Calculated properties

[PBEsol ΔSCF on r2SCAN+rVV10 geometries] bare Pd(111) surface, O atom (in CO; bonded to C) of reacted W(CO)6 (split into C5O5W (on Pd) and CO (on Pd)), coverage 0.95 per nm² (remark: its lab check passed, but had no case like this; other products may be lower): O 1s core-level binding energy relative to E_F (calibrated against one experimental peak) = 530.76 eV
[PBEsol ΔSCF on r2SCAN geometries] InP, indium-site cadmium next to indium-site tin (Cd_In–Sn_In), charge 0, atom: Cd with 4 P at 2.54 to 2.58 Å, part of the defect (remark: such values missed their lab check, which had only other elements; one k-point can split like atoms by about 0.3 eV): Cd 3d binding energy minus that of cadmium substituting for indium in charge state -1 = 0.28 eV
[r2SCAN + harmonic transition-state theory] Re (space group P63/mmc), O_i migration, in the slowest direction, within the (001) plane (remark: this method missed its lab check on diffusivities; reaching this path from the most stable site may cost more): common logarithm of the diffusion constant in m² s⁻¹ at 100 °C = -26.6, common logarithm of the diffusion constant in m² s⁻¹ at 400 °C = -17.5, common logarithm of the diffusion constant in m² s⁻¹ at 800 °C = -13.2, Arrhenius activation energy E_a of diffusion at 400 °C = 1.52 eV, log₁₀[D₀/(m² s⁻¹)] at 400 °C = -6.1
[r2SCAN+rVV10//rev-vdW-DF2] elementary step BH3* → BH2* + H* on the Rh(111) surface precovered by 2.5 Me-amd nm⁻², 1.57 nm² cell, Me-amd: N,N'-dimethylacetamidinate (remark: the same calculation in rev-vdW-DF2 missed its lab check on clean surfaces' barriers; the slab's lower magnetic state isn't used; the clean surface's cell may differ in width): ΔE_TS relative to the clean surface (gas-phase reference for both) = 0.07 eV
[GGA-PBEsol] hydrogen diffusion along the Σ5 (310)[001] symmetric tilt grain boundary in fcc gold (remark: the same calculation in r2SCAN missed its lab check): relative stability of substitutional H (energy above the lowest-energy H state there) = 0.02 eV, energy of interstitial H above the most favourable H configuration there = 0.00 eV
[DD-PBE0 on HSE06 geometries] HfZrO4 (space group Pc), hafnium-site scandium next to hafnium-site yttrium (Sc_Hf–Y_Hf), polar orthorhombic phase, Hf and Zr in alternate (001) planes, charge -1, spin 1/2, about C1 symmetry (remark: this charge is never the stable one): sum of Hf atomic spin populations = 0.00 electrons, sum of O atomic spin populations = 1.03 electrons, sum of Sc atomic spin populations = -0.02 electrons, sum of Y atomic spin populations = 0.01 electrons, sum of Zr atomic spin populations = -0.01 electrons
[optB88-vdW//rev-vdW-DF2] conversion of surface-bound Ir(N,N′-dimethylacetamidinato)(CO)2 into Ir(CH3NC(CH3)NCH2)(CO)2* and an adsorbed H atom on a (111) iridium surface with 7.4 coadsorbed Si atoms per nm², 1.61 nm² cell, Me-amd: N,N'-dimethylacetamidinate (remark: the same calculation in rev-vdW-DF2 missed its lab check on clean surfaces' barriers; the surface itself rearranges; it binds differently on the clean surface): ΔE_TS relative to the clean surface (gas-phase reference for both) = 0.91 eV
[HSE06 ΔSCF] monoclinic HfO2(001) on amorphous SiO2, Hf atom (bonded to 6 O at 1.95 to 2.32 Å; 3.4 Å from the defect's centre; 1.4 Å into the monoclinic HfO2 from the interface) at an O vacancy with added 2 H (charge +4; 0.1 Å into the amorphous SiO2 from the interface) in a stack (remark: atoms' shifts narrowly missed their lab check; one small model of the interface; the passivant doesn't stay bonded at the defect; the frozen core made Hf's shifts 21% too large in test molecules): XPS binding-energy shift of Hf 4f from the same atom's defect-free value = 1.17 eV
[r2SCAN+rVV10] (110) facet of NiF2, ligand transfer F* + AlCl(CH3)2 → Cl* + AlF(CH3)2, which hands Cl to a top Ni atom (originally bonded to 5 F), 1.20 nm² cell (remark: not checked against measurements): adsorption energy of the reactant in the initial state, negative when bound = -2.34 eV
[optB86b-vdW] a bilayer of GaSe-type Ga2SSe (Se-Ga-Ga-S from the bottom) on SnS2 in AbC BaaB stacking, sites lettered from the bottom, anions in capitals, strained to a common lattice (remark: not checked against measurements): potential step ΔV (upper minus lower vacuum) = -206.5 mV, rigid-layer shear (C) mode frequency = 15.4 1/cm, interlayer breathing frequency ω_LB in the rigid-layer model = 29.0 1/cm
[r²SCAN] bulk SiGe (F-43m) in which 1.56% of the silicon sites are occupied by lead (impurity density 3.7×10²⁰ cm⁻³), ordered alloy, periodic array of neutral dopants, at the undoped r2SCAN lattice, no spin-orbit coupling (remark: not checked against measurements): number of free carriers each dopant contributes to the host bands = 0.00
[RPBE//rev-vdW-DF2] the reaction Ru(CH2CHCHCH2)(PhEt)* → Ru(cyclo[C(CH2CH2)CHCHCHCHCH])(CH2CHCHCH2)* + H* on Ru(10-15) precovered with 11.8 H per nm², 1.69 nm² cell, PhEt: ethylbenzene (remark: an adsorbate's ring lies on the surface, and has nearly left its metal): activation energy (E_a) relative to the adsorbed reactant state = 1.52 eV